| Formula | Symmetry | Case | Functional | Density of states N(E) averaged over approximately E_F ± 0.4 eV [states/eV per atom] |
|---|---|---|---|---|
| eta-Hf3N2 | R-3m | Nb_Hf defect (3-fold site), 1/21 substitution | DFT (r2SCAN) | 0.292 |
| CsCl-type LiHg | - | H_i⁰ defect, 32-atom host supercell | DFT (r2SCAN) | 0.289 |